Computed values

| formula | symmetry | case | method | remark | substitution energy [eV] |
|---|---|---|---|---|---|
| VMoMnFeAl | R3m | In substituting for Al, 1 in 7 | optB88-vdW | doubtful: it includes the strain energy of another functional's geometry | 2.0 |